First-principles data

trigonal Na3La2Th (P-3m1, no. 164); BEEF-vdW; E_form 0.04 eV/atom
cubic IrSeI (F-43m, no. 216); HSE06+D3; E_form -0.31 eV/atom
HfSeS (P2/m); r²SCAN+rVV10; atomic volume 31.4 A^3/atom
trigonal Ti2Pb2O (P-3m1, no. 164); r²SCAN; volumetric mass density 8.78 g/cc; atomisation energy per atom 4.56 eV/atom; N(EF) 0.482 per eV per atom